## NaNO3 (10-14) with a NiSb (10-10) overlayer
r2SCAN+rVV10 results
remark: this method failed a lab check: work of separation
W_sep: 0.233 J m⁻²

## AlInP2 (112) [zincblende (110)] with a SrSnO3 (001) overlayer
r2SCAN+rVV10 results
W_sep: 1.62 J m⁻²
shortest distance across the interface: 1.81 Å
interface dipole barrier: -1.27 eV

## Pmmn CuTe(001) on Pa-3 PdSb2(100)
r2SCAN+rVV10 results
W_sep: 0.335 J m⁻²
shortest distance across the interface: 3.18 Å
work function difference (CuTe minus PdSb2): 0.0342 eV

## CaIn2P2 (10-10) with a GaAs (110) overlayer
r2SCAN+rVV10 results
W_sep: 0.351 J m⁻²
shortest distance across the interface: 2.78 Å
interface dipole barrier: 0.363 eV

## Ti-terminated Ti2AlN (0001) (211 MAX structure) covered by V (110)
r2SCAN+rVV10 results
W_sep: 5.04 J m⁻²
W_ad (capped at 2γ_metal): 5.04 J m⁻²
contact angle θ: 43.7 deg
separation between the metal and substrate slabs: 2.33 Å

## Fm-3m ErAs(100) on P63/mmc Ru(0001)
r2SCAN+rVV10 results
W_sep: 2.66 J m⁻²
shortest distance across the interface: 2.51 Å
work function difference (ErAs minus Ru): -1.06 eV

## Pnma CaTiO3(010) on R-3m NaN3(01-12)
r2SCAN+rVV10 results
W_sep: 0.751 J m⁻²
shortest distance across the interface: 2.27 Å
interface dipole barrier: 1.37 eV

## AlGaN2 (100) [wurtzite (11-20)] with a LiBr (110) overlayer
r2SCAN+rVV10 results
W_sep: 0.874 J m⁻²
shortest distance across the interface: 1.91 Å
interface dipole barrier: -0.530 eV

## ZnO (10-10) with an InTaO4 (010) overlayer
r2SCAN+rVV10 results
W_sep: 1.93 J m⁻²
shortest distance across the interface: 1.97 Å
interface dipole barrier: -0.366 eV

## Pa-3 PtP2(100) on Pm-3m SrTiO3(110), fit 3
r2SCAN+rVV10 results
W_sep: 1.13 J m⁻²
shortest distance across the interface: 1.63 Å
interface dipole barrier: 1.50 eV

## Li2S (111) with a LaRh (001) overlayer, coincidence cell 2
r2SCAN+rVV10 results
remark: this method failed a lab check: work of separation
W_sep: 0.875 J m⁻²

## ZnTe (110) with a Ga7Te10 (01-12) overlayer
r2SCAN+rVV10 results
W_sep: 0.310 J m⁻²
shortest distance across the interface: 2.62 Å
interface dipole barrier: 0.524 eV

## Fm-3m LaTe(100) on P-4m2 InGaAs2(100) [zincblende (110)]
r2SCAN+rVV10 results
remark: this method failed a lab check: work of separation
W_sep: 0.974 J m⁻²

## BaHCl (001) with a Ca2Sn (100) overlayer
r2SCAN+rVV10 results
W_sep: 0.422 J m⁻²
shortest distance across the interface: 2.72 Å
interface dipole barrier: 0.198 eV

## LiGa (110) with a Mg (0001) overlayer, coincidence cell 3
r2SCAN+rVV10 results
W_sep: 1.14 J m⁻²
shortest distance across the interface: 2.79 Å
work function difference (Mg minus LiGa): -0.286 eV

## CaTiO3 (001) (orthorhombic perovskite structure) covered by Sb (0001)
r2SCAN+rVV10 results
remark: this method failed a lab check: a work of adhesion's change between two substrates
W_sep: 0.340 J m⁻²
W_ad (capped at 2γ_metal): 0.341 J m⁻²
contact angle θ: 82.3 deg

## Fm-3m Pt(111) on Pm-3n Nb3Ge(110), fit 2
r2SCAN+rVV10 results
W_sep: 6.17 J m⁻²
shortest distance across the interface: 2.55 Å
work function difference (Pt minus Nb3Ge): 2.09 eV

## P63/mmc MoS2(0001) on P4/nmm BiOBr(001)
r2SCAN+rVV10 results
W_sep: 0.255 J m⁻²
shortest distance across the interface: 3.57 Å
interface dipole barrier: -0.0315 eV

## SrH2 (100) with a MoO3 (100) overlayer
r2SCAN+rVV10 results
W_sep: 1.60 J m⁻²
shortest distance across the interface: 2.46 Å
interface dipole barrier: 3.50 eV

## CuC3NH4I bilayer
r2SCAN+rVV10 results
work of separation W_sep: 0.223 J m⁻²
shear stiffness: 15.3 GPa/nm
vertical distance between the layers' facing surface atoms: 1.54 Å

## BiNbO4 (010) with a TaO2 (100) overlayer
r2SCAN+rVV10 results
remark: this method failed a lab check: work of separation
W_sep: 0.828 J m⁻²

## Bi2Te2Se (0001) with a WS2 (0001) overlayer
r2SCAN+rVV10 results
W_sep: 0.258 J m⁻²
shortest distance across the interface: 3.54 Å
interface dipole barrier: 0.0668 eV

## LaPd3 (100) with a Mo (100) overlayer
r2SCAN+rVV10 results
W_sep: 4.03 J m⁻²
shortest distance across the interface: 2.59 Å
work function difference (Mo minus LaPd3): -0.643 eV

## HfN (001) (rock salt structure) covered by Pb (001)
r2SCAN+rVV10 results
W_sep: 1.42 J m⁻²
W_ad (capped at 2γ_metal): 0.933 J m⁻²
contact angle θ: 0 deg
separation between the metal and substrate slabs: 2.89 Å

## ScBO3 (10-11) with a Re (0001) overlayer
r2SCAN+rVV10 results
remark: this method failed a lab check: work of separation
W_sep: 0.956 J m⁻²

## Fddd RuAl2(111) on I4/mmm Sr4P2O(001), fit 3
r2SCAN+rVV10 results
W_sep: 1.45 J m⁻²
shortest distance across the interface: 2.41 Å
interface dipole barrier: 1.93 eV

## Nb2O5 (100) with a KHoS2 (10-14) overlayer
r2SCAN+rVV10 results
W_sep: 0.720 J m⁻²
shortest distance across the interface: 2.31 Å
interface dipole barrier: -0.800 eV

## GdTaO4 (010) with a CaF2 (110) overlayer, coincidence cell 2
r2SCAN+rVV10 results
W_sep: 0.808 J m⁻²
shortest distance across the interface: 2.18 Å
interface dipole barrier: -1.43 eV

## P63/mmc Mg(0001) on P-3m1 Ni2In3(01-11)
r2SCAN+rVV10 results
W_sep: 1.58 J m⁻²
shortest distance across the interface: 2.51 Å
work function difference (Mg minus Ni2In3): -0.400 eV

## Y2O3 (110) with a Si (110) overlayer
r2SCAN+rVV10 results
W_sep: 1.99 J m⁻²
shortest distance across the interface: 1.68 Å
interface dipole barrier: 2.87 eV

## Si (110) with a MgCl2 (0001) overlayer
r2SCAN+rVV10 results
W_sep: 0.141 J m⁻²
shortest distance across the interface: 3.49 Å
interface dipole barrier: -0.309 eV

## P63mc CdSe(11-20) on P42/nmc ZrO2(001)
r2SCAN+rVV10 results
W_sep: 0.484 J m⁻²
shortest distance across the interface: 2.31 Å
interface dipole barrier: -0.392 eV